formula  system  method  remark  result
AsH3 on Si(111) terminated by one H atom per surface Si atom  molecular adsorption, coverage 0.87 nm⁻²  RPBE-D3//r2SCAN+rVV10  not checked against measurements  adsorption energy (negative if bound) -0.15 eV
aqueous cleavage of the Si-O bond of Si(OPO(OH)2)(OSiH3)2-OSiH3 (a cluster model of SiO2) by water (helped by H3PO4)  extra explicit waters: 3, etchant: 1 M, mechanism: associative, path: alternative to the lowest found  r2SCAN-D4/SMD//B3LYP-D4  this method missed its lab check  Gibbs energy barrier at 25 °C (largest rise from the reactants or any minimum reached first) 49.6 kJ/mol
amorphous InGaZnO4  O atom (bonded to 1 In and 2 Ga; 3.22 Å from the defect) at an O vacancy holding one H (charge -1; as H on metal; the missing O was bonded to 2 In and 1 Ga; nearest metals In at 1.9 Å, In at 2.5 Å, Ga at 3.1 Å, Ga at 3.7 Å and Ga at 3.8 Å)  LAK on r2SCAN geometries  such values missed their lab check; a learned potential made the glass; it may ionize in a larger cell; metals trap two of the electrons, and in HSE06 such forms are almost never as stable as charge +1  quadrupole coupling C_Q of ¹⁷O 4.43 MHz
BuNH2 adsorbed on dried amorphous SiO2, with strained, exposed Si and 1.4 free OH per nm²  molecular adsorption, coverage 0.69 nm⁻²  r2SCAN+rVV10  one small patch, and a learned potential made the glass; the surface is metastable, as it has a lower form  net Bader charge on the adsorbate 0.08 e; vacuum level shift on adsorption -1.01 eV